{"compound": "GaAl2N3(10-10) surface", "space_group": "#157", "system": "4.7 Å slab", "method": "PBEsol", "valence band maximum below the vacuum level [eV]": 5.50}